DFT results

Formula & Space group & Method & Result \\
\hline
trigonal SiBiTe₃ & #162 & DFT-LDA & directionally averaged hole effective mass (harmonic mean) 0.579 mₑ \\
trigonal GeBiTe₃ & #162 & r2SCAN+D3(BJ) & directionally averaged hole effective mass (harmonic mean) 0.372 mₑ; arithmetic mean of the Voigt and Reuss shear moduli 12.57 GPa; Young's modulus (Voigt–Reuss–Hill average) 31.90 GPa; elastic stiffness constant C11 59.75 GPa; elastic stiffness constant C12 19.57 GPa; elastic stiffness constant C13 11.43 GPa \\
monoclinic BeZn₂TeSe₂ & #8 & r²SCAN & directionally averaged hole effective mass (harmonic mean) 0.330 mₑ; arithmetic mean of the Voigt and Reuss shear moduli 33.04 GPa; Young's modulus (Voigt–Reuss–Hill average) 84.30 GPa; BeZn₂Te₃–BeZn₂Se₃ mixing energy (P3m1 endmembers as reference) 20.07 meV atom⁻¹; polycrystalline Poisson's ratio ν (Hill average) 0.276; longitudinal acoustic velocity (polycrystalline average) 4.537 km s⁻¹ \\
orthorhombic Hg₂Zn₃S₅ & #44 & r2SCAN+SOC & directionally averaged hole effective mass (harmonic mean) 0.680 mₑ \\